Computed values

According to HSE06@PBE, Si5Sn in No. 36 has a calculated smallest direct gap of 0.852 eV. According to DFT-LDA, InAlPBi in R3m (-1.5% biaxial strain in the (0001) plane) has an energy relative to the unstrained cell of 4.928 meV/atom and a mean in-plane stress, positive in tension of -1.947 GPa. At the GLLB-SC level, Pb2ZrTiO6 in P4mm (-3% uniaxial strain along [001]) shows a calculated band gap of 4.23 eV. Measurements on O2Si (P3121) find a band gap of 9.0 eV (quartz, approximate). According to DFT-LDA, quartz (O2Si) in No. 152 has a calculated band gap of 5.52 eV. At the PET-OMat-S+D3(BJ) (machine-learned potential) level, 2H-SnS2 in P-3m1 shows a volume of 22.6 Å³ per atom. According to GLLB-SC, AgGaSeS in I212121 (-3% biaxial strain in the (001) plane) has a hole mass (harmonic mean over directions) of 0.335 m_e. At the SevenNet-l3i5 (machine-learned potential) level, IrMn in P4/mmm (-1.2% biaxial strain in the (001) plane) shows an energy relative to the unstrained cell of 5.751 meV/atom and a mean in-plane stress, positive in tension of -6.294 GPa. At the DFT (PBEsol) level, ordered MgS0.5Se0.5 in No. 123 (under uniaxial strain of +0.75% in the [110] direction) shows an electron effective mass of 0.31 electron masses. At the mBJ level, ordered Mg0.2Zn0.8S0.8Se0.2 in No. 160 shows a calculated smallest direct gap of 3.156 eV. According to PET-OMat-S+D3(BJ) (machine-learned potential), ilmenite CdO3Sn in No. 148 (at 3 GPa) has a volume of 13.0 Å³ per atom. According to PBE+D3(BJ), a sheet of Bi2SeTe2 (under an in-plane biaxial strain of +1%) (remark: doubtful) has an electron affinity of 5.03 eV. At the MACE-MPA-0 (machine-learned potential) level, AlCdInO4 in No. 160 (-1.5% [0001] uniaxial strain, lateral dimensions fixed) (remark: without LO-TO splitting) shows a highest zone-center phonon of 666 cm⁻¹. At the MACE-MPA-0+D3(BJ) (machine-learned potential) level, MgSiSb2O8 in Amm2 shows a lowest optical phonon at the zone centre (negative if imaginary) of 72.56 cm⁻¹. At the r2SCAN+D3(BJ) level, IPSb2 in No. 156 (at 1.5 GPa) shows a lattice constant a of 3.925 Å, a lattice constant c of 24.64 Å, a density of 6.081 g/cm³, a mean distance to the nearest neighbour of 2.859 Å, a shortest distance from Sb to its first shell of neighbours of 2.635 Å and a longest distance from Sb to its first shell of neighbours of 3.266 Å. According to DFT-LDA, Ga2Al3P5 in R3m has an electron effective mass of 0.34 electron masses. According to DFT (PBE), O6Pb2ScTa in No. 25 has a formation energy of -2.36 eV per atom.